* wurtzite ZnO with 66.7% Mg on the cation sublattice, (0001) layer under equibiaxial strain of -2%, one Mg$_{32}$Zn$_{16}$O$_{48}$ special quasi-random cell, domain-wall-free polarity inversion through the h-BN-like layered structure: r2SCAN (remark: the same calculation in r2SCAN+rVV10 missed its lab check; real films switch at far lower fields) intrinsic coercive field from the maximum slope of the switching path, forward 32.8 MV/cm, intrinsic switching field from the maximum slope of the energy path, backward 32.8 MV/cm
* wurtzite GaN with 8.33% Mg on the cation sublattice and 8.33% O on the anion sublattice, zero pressure, single Ga$_{44}$Mg$_4$N$_{44}$O$_4$ SQS realization, uniform (no nucleation or domain walls) switching through the layered hexagonal structure: r2SCAN (remark: the same calculation in r2SCAN+rVV10 missed its lab check; real films switch at far lower fields) intrinsic coercive field from the maximum slope of the switching path, forward 38.0 MV/cm, intrinsic switching field from the maximum slope of the energy path, backward 37.8 MV/cm
* polar orthorhombic (Pca21) HfO2 with Y on 3.12% of the cation sites and Nb on 3.12% of the cation sites, stress-free, one quasi-random Hf30YNbO64 cell, uniform polarization reversal with the polar and spacer layers swapping roles: LDA (remark: the same calculation in r2SCAN+rVV10 missed its lab check; another path to the same state is lower; real films switch at far lower fields) intrinsic coercive field from the maximum slope of the switching path, forward 20.4 MV/cm, intrinsic switching field from the maximum slope of the energy path, backward 20.6 MV/cm
* wurtzite GaN with 16.7% Lu on the cation sublattice, (0001) layer under equibiaxial strain of +3%, one Ga$_{40}$Lu$_8$N$_{48}$ special quasi-random cell, domain-wall-free polarity inversion through the h-BN-like layered structure: r²SCAN+rVV10 (remark: this method missed its lab check; real films switch at far lower fields) intrinsic coercive field from the maximum slope of the switching path, forward 26.7 MV/cm, intrinsic switching field from the maximum slope of the energy path, backward 26.9 MV/cm
* ZrO$_2$ in the polar orthorhombic Pca2_1 structure with V replacing 12.5% of the cations and 3.12% of the cation sites left empty for charge compensation, zero stress, single Zr$_{27}$V$_4$O$_{64}$ SQS, homogeneous polarization switching via Pbcm, O ions crossing the cation planes: r²SCAN+rVV10 (remark: this method missed its lab check; real films switch at far lower fields) intrinsic coercive field from the maximum slope of the switching path, forward 19.8 MV/cm, intrinsic switching field from the maximum slope of the energy path, backward 27.2 MV/cm
* polar orthorhombic (Pca21) Hf$_{0.25}$Zr$_{0.75}$O$_2$ with Ce on 3.12% of the cation sites, stress-free, one Zr$_{24}$Hf$_7$CeO$_{64}$ SQS, homogeneous ferroelectric reversal along the tetragonal-mediated path: r2SCAN (remark: the same calculation in r2SCAN+rVV10 missed its lab check; real films switch at far lower fields) intrinsic coercive field from the maximum slope of the switching path, forward 11.0 MV/cm, intrinsic switching field from the maximum slope of the energy path, backward 11.2 MV/cm
* wurtzite AlN with Y on 25% of the cation sites, with the dopants filling whole columns along c, stress-free, Al36Y12N48 cell, uniform polarization reversal through the layered hexagonal structure: r2SCAN (remark: the same calculation in r2SCAN+rVV10 missed its lab check; real films switch at far lower fields) intrinsic coercive field from the maximum slope of the switching path, forward 33.5 MV/cm, intrinsic switching field from the maximum slope of the energy path, backward 33.5 MV/cm
* HfO$_2$ (polar orthorhombic Pca2₁) doped with Mg on 3.12% of the cation sublattice and charge-balanced by vacancies on 1.56% of O sites, (001)-oriented film at 0% epitaxial strain, biaxial, one Hf$_{31}$MgO$_{63}$ special quasirandom structure, uniform switching through the Pbcm phase, oxygen ions passing through the cation planes: LDA (remark: the same calculation in r2SCAN+rVV10 missed its lab check; real films switch at far lower fields) intrinsic coercive field from the maximum slope of the switching path, forward 18.3 MV/cm, intrinsic switching field from the maximum slope of the energy path, backward 18.2 MV/cm
* Hf$_{0.5}$Zr$_{0.5}$O$_2$ (polar orthorhombic Pca2₁) doped with Mg on 3.12% of the cation sublattice and charge-balanced by vacancies on 1.56% of O sites, (111) layer under equibiaxial strain of -2%, one Zr$_{16}$Hf$_{15}$MgO$_{63}$ special quasi-random cell, domain-wall-free switching with interchange of spacer and polar sublayers: r²SCAN+rVV10 (remark: this method missed its lab check; real films switch at far lower fields) intrinsic coercive field from the maximum slope of the switching path, forward 9.4 MV/cm, intrinsic switching field from the maximum slope of the energy path, backward 6.2 MV/cm
* HfO$_2$ (polar orthorhombic Pca2₁) doped with Ba on 3.12% of the cation sublattice and charge-balanced by vacancies on 1.56% of O sites, (001) layer under equibiaxial strain of -3%, one Hf$_{31}$BaO$_{63}$ special quasi-random cell, domain-wall-free switching with interchange of spacer and polar sublayers: PBEsol (remark: the same calculation in r2SCAN+rVV10 missed its lab check; real films switch at far lower fields) intrinsic coercive field from the maximum slope of the switching path, forward 17.3 MV/cm, intrinsic switching field from the maximum slope of the energy path, backward 14.6 MV/cm
* polar orthorhombic (Pca2_1) ZrO$_2$, La on 6.25% of cation sites, Ti on 3.12% of cation sites, compensating O vacancies on 1.56% of O sites, zero stress, single Zr$_{29}$La$_2$TiO$_{63}$ SQS, homogeneous polarization switching via Pbcm, O ions crossing the cation planes: PBEsol (remark: the same calculation in r2SCAN+rVV10 missed its lab check; real films switch at far lower fields) intrinsic coercive field from the maximum slope of the switching path, forward 13.7 MV/cm, intrinsic switching field from the maximum slope of the energy path, backward 13.5 MV/cm
* polar orthorhombic (Pca2_1) ZrO$_2$, La on 6.25% of cation sites, compensating O vacancies on 1.56% of O sites, uncompensated O vacancies on 1.56% of O sites, stress-free, one Zr$_{30}$La$_2$O$_{62}$ SQS, homogeneous ferroelectric reversal along the tetragonal-mediated path: LDA (remark: the same calculation in r2SCAN+rVV10 missed its lab check; an electronic state is unsure; real films switch at far lower fields) intrinsic coercive field from the maximum slope of the switching path, forward 24.5 MV/cm, intrinsic switching field from the maximum slope of the energy path, backward 5.7 MV/cm
* polar orthorhombic (Pca21) ZrO$_2$ with Ce on 9.38% of the cation sites, zero stress, single Zr$_{29}$Ce$_3$O$_{64}$ SQS cell, homogeneous polarization switching with polar and spacer layers interchanged: LDA (remark: the same calculation in r2SCAN+rVV10 missed its lab check; real films switch at far lower fields) intrinsic coercive field from the maximum slope of the switching path, forward 7.5 MV/cm, intrinsic switching field from the maximum slope of the energy path, backward 7.5 MV/cm
* polar o-Hf$_{0.5}$Zr$_{0.5}$O$_2$ co-doped on the cation sublattice with Lu (12.5%) and Nb (12.5%), zero stress, single Hf$_{12}$Zr$_{12}$Lu$_4$Nb$_4$O$_{64}$ SQS cell, homogeneous polarization switching with polar and spacer layers interchanged: r2SCAN (remark: the same calculation in r2SCAN+rVV10 missed its lab check; another path to the same state is lower; real films switch at far lower fields) intrinsic coercive field from the maximum slope of the switching path, forward 9.7 MV/cm, intrinsic switching field from the maximum slope of the energy path, backward 11.2 MV/cm
* polar orthorhombic (Pca21) Hf$_{0.5}$Zr$_{0.5}$O$_2$ with Ce on 6.25% of the cation sites, (001)-oriented film at -1% epitaxial strain, biaxial, one Hf$_{15}$Zr$_{15}$Ce$_2$O$_{64}$ special quasirandom structure, uniform switching through the t-phase: LDA (remark: the same calculation in r2SCAN+rVV10 missed its lab check; real films switch at far lower fields) intrinsic coercive field from the maximum slope of the switching path, forward 11.8 MV/cm, intrinsic switching field from the maximum slope of the energy path, backward 11.2 MV/cm
* ZrO$_2$ (polar orthorhombic Pca2₁) doped with Ca on 3.12% of the cation sublattice and charge-balanced by vacancies on 1.56% of O sites, zero stress, single Zr$_{31}$CaO$_{63}$ SQS cell, homogeneous polarization switching with polar and spacer layers interchanged: r2SCAN (remark: the same calculation in r2SCAN+rVV10 missed its lab check; real films switch at far lower fields) intrinsic coercive field from the maximum slope of the switching path, forward 7.9 MV/cm, intrinsic switching field from the maximum slope of the energy path, backward 7.0 MV/cm
* polar orthorhombic (Pca21) ZrO$_2$ with Ge on 3.12% of the cation sites, zero stress, single Zr$_{31}$GeO$_{64}$ SQS, homogeneous polarization switching via Pbcm, O ions crossing the cation planes: r²SCAN+rVV10 (remark: this method missed its lab check; real films switch at far lower fields) intrinsic coercive field from the maximum slope of the switching path, forward 14.5 MV/cm, intrinsic switching field from the maximum slope of the energy path, backward 14.5 MV/cm
* Hf$_{0.5}$Zr$_{0.5}$O$_2$ (polar orthorhombic Pca2₁) doped with Ca on 3.12% of the cation sublattice and charge-balanced by vacancies on 1.56% of O sites, (111) layer under equibiaxial strain of +2%, one Zr$_{16}$Hf$_{15}$CaO$_{63}$ special quasi-random cell, domain-wall-free switching with interchange of spacer and polar sublayers: PBEsol (remark: the same calculation in r2SCAN+rVV10 missed its lab check; another path to the same state is lower; real films switch at far lower fields) intrinsic coercive field from the maximum slope of the switching path, forward 12.7 MV/cm, intrinsic switching field from the maximum slope of the energy path, backward 12.2 MV/cm
* wurtzite GaN with 8.33% Sc on the cation sublattice, (0001) layer under equibiaxial strain of -1%, one Ga$_{44}$Sc$_4$N$_{48}$ special quasi-random cell, domain-wall-free polarity inversion through the h-BN-like layered structure: r²SCAN+rVV10 (remark: this method missed its lab check; real films switch at far lower fields) intrinsic coercive field from the maximum slope of the switching path, forward 44.4 MV/cm, intrinsic switching field from the maximum slope of the energy path, backward 44.6 MV/cm
* polar orthorhombic (Pca21) ZrO2 with Y on 6.25% of the cation sites and Ta on 6.25% of the cation sites, (001) film at 0% biaxial strain, one quasi-random Zr28Y2Ta2O64 cell, uniform polarization reversal with oxygen crossing the cation planes, through Pbcm: LDA (remark: the same calculation in r2SCAN+rVV10 missed its lab check; real films switch at far lower fields) intrinsic coercive field from the maximum slope of the switching path, forward 14.9 MV/cm, intrinsic switching field from the maximum slope of the energy path, backward 15.2 MV/cm
* orthorhombic (oIII, Pca2_1) Hf$_{0.75}$Zr$_{0.25}$O$_2$ with 4.69% of its oxygen sites left vacant without charge compensation, stress-free, one Hf$_{24}$Zr$_8$O$_{61}$ SQS, homogeneous ferroelectric reversal along the tetragonal-mediated path: LDA (remark: the same calculation in r2SCAN+rVV10 missed its lab check; real films switch at far lower fields) intrinsic coercive field from the maximum slope of the switching path, forward 13.3 MV/cm, intrinsic switching field from the maximum slope of the energy path, backward 14.0 MV/cm
* polar orthorhombic (Pca21) ZrO$_2$ with Si on 6.25% of the cation sites, (001)-oriented film at -1% epitaxial strain, biaxial, one Zr$_{30}$Si$_2$O$_{64}$ special quasirandom structure, uniform switching through the t-phase: r²SCAN+rVV10 (remark: this method missed its lab check; real films switch at far lower fields) intrinsic coercive field from the maximum slope of the switching path, forward 9.7 MV/cm, intrinsic switching field from the maximum slope of the energy path, backward 19.9 MV/cm
* ZrO$_2$ (polar orthorhombic Pca2₁) doped with Al on 6.25% of the cation sublattice and charge-balanced by vacancies on 1.56% of O sites, (001)-oriented film at -1% epitaxial strain, biaxial, one Zr$_{30}$Al$_2$O$_{63}$ special quasirandom structure, uniform switching through the Pbcm phase, oxygen ions passing through the cation planes: LDA (remark: the same calculation in r2SCAN+rVV10 missed its lab check; real films switch at far lower fields) intrinsic coercive field from the maximum slope of the switching path, forward 17.0 MV/cm, intrinsic switching field from the maximum slope of the energy path, backward 13.0 MV/cm
* wurtzite AlN with 8.33% Sc on the cation sublattice, zero pressure, single Al$_{44}$Sc$_4$N$_{48}$ SQS realization, uniform (no nucleation or domain walls) switching through the layered hexagonal structure: r2SCAN (remark: the same calculation in r2SCAN+rVV10 missed its lab check; real films switch at far lower fields) intrinsic coercive field from the maximum slope of the switching path, forward 26.7 MV/cm, intrinsic switching field from the maximum slope of the energy path, backward 26.8 MV/cm
* ZrO$_2$ (polar orthorhombic Pca2₁) doped with Ca on 3.12% of the cation sublattice and charge-balanced by vacancies on 1.56% of O sites, (111)-oriented film at +1% epitaxial strain, biaxial, one Zr$_{31}$CaO$_{63}$ special quasirandom structure, uniform switching through the Pbcm phase, oxygen ions passing through the cation planes: r2SCAN (remark: the same calculation in r2SCAN+rVV10 missed its lab check; real films switch at far lower fields) intrinsic coercive field from the maximum slope of the switching path, forward 16.3 MV/cm, intrinsic switching field from the maximum slope of the energy path, backward 15.3 MV/cm
* polar orthorhombic (Pca2_1) ZrO$_2$, La on 6.25% of cation sites, Ge on 3.12% of cation sites, compensating O vacancies on 1.56% of O sites, zero stress, single Zr$_{29}$La$_2$GeO$_{63}$ SQS cell, homogeneous polarization switching with polar and spacer layers interchanged: r2SCAN (remark: the same calculation in r2SCAN+rVV10 missed its lab check; includes an atom's hop to another site; real films switch at far lower fields) intrinsic coercive field from the maximum slope of the switching path, forward 10.7 MV/cm, intrinsic switching field from the maximum slope of the energy path, backward 5.2 MV/cm
* HfO$_2$ (polar orthorhombic Pca2₁) doped with Sr on 3.12% of the cation sublattice and charge-balanced by vacancies on 1.56% of O sites, (001)-oriented film at +3% epitaxial strain, biaxial, one Hf$_{31}$SrO$_{63}$ special quasirandom structure, uniform switching through the Pbcm phase, oxygen ions passing through the cation planes: PBEsol (remark: the same calculation in r2SCAN+rVV10 missed its lab check; real films switch at far lower fields) intrinsic coercive field from the maximum slope of the switching path, forward 16.9 MV/cm, intrinsic switching field from the maximum slope of the energy path, backward 16.8 MV/cm
* ZrO$_2$ (polar orthorhombic Pca2₁) doped with Gd on 6.25% of the cation sublattice and charge-balanced by vacancies on 1.56% of O sites, (111)-oriented film at -2% epitaxial strain, biaxial, one Zr$_{30}$Gd$_2$O$_{63}$ special quasirandom structure, uniform switching through the Pbcm phase, oxygen ions passing through the cation planes: r2SCAN (remark: the same calculation in r2SCAN+rVV10 missed its lab check; the polar phase is strongly distorted; real films switch at far lower fields) intrinsic coercive field from the maximum slope of the switching path, forward 14.0 MV/cm, intrinsic switching field from the maximum slope of the energy path, backward 13.6 MV/cm
* polar orthorhombic (Pca21) HfO2 with Sc on 6.25% of the cation sites, compensating vacancies on 1.56% of the O sites and uncompensated vacancies on 3.12% of the O sites, stress-free, one quasi-random Hf30Sc2O61 cell, uniform polarization reversal through the tetragonal structure: PBEsol (remark: the same calculation in r2SCAN+rVV10 missed its lab check; real films switch at far lower fields) intrinsic coercive field from the maximum slope of the switching path, forward 15.4 MV/cm, intrinsic switching field from the maximum slope of the energy path, backward 13.0 MV/cm
* orthorhombic (oIII, Pca2_1) HfO$_2$ with 6.25% of its oxygen sites left vacant without charge compensation, zero stress, Hf$_{32}$O$_{60}$ supercell, homogeneous switching with the polar and spacer layers exchanging roles: r2SCAN (remark: the same calculation in r2SCAN+rVV10 missed its lab check; real films switch at far lower fields) intrinsic coercive field from the maximum slope of the switching path, forward 18.1 MV/cm, intrinsic switching field from the maximum slope of the energy path, backward 11.8 MV/cm
* Hf$_{0.5}$Zr$_{0.5}$O$_2$ (polar orthorhombic Pca2₁) doped with Lu on 6.25% of the cation sublattice and charge-balanced by vacancies on 1.56% of O sites, stress-free, one Hf$_{15}$Zr$_{15}$Lu$_2$O$_{63}$ SQS, homogeneous ferroelectric reversal along the tetragonal-mediated path: PBEsol (remark: the same calculation in r2SCAN+rVV10 missed its lab check; real films switch at far lower fields) intrinsic coercive field from the maximum slope of the switching path, forward 10.6 MV/cm, intrinsic switching field from the maximum slope of the energy path, backward 9.6 MV/cm
* wurtzite Al$_{0.83}$Sc$_{0.17}$N with 12.5% In on the cation sublattice, zero pressure, single Al$_{34}$Sc$_8$In$_6$N$_{48}$ SQS realization, uniform (no nucleation or domain walls) switching through the layered hexagonal structure: LDA (remark: the same calculation in r2SCAN+rVV10 missed its lab check; real films switch at far lower fields) intrinsic coercive field from the maximum slope of the switching path, forward 20.0 MV/cm, intrinsic switching field from the maximum slope of the energy path, backward 20.6 MV/cm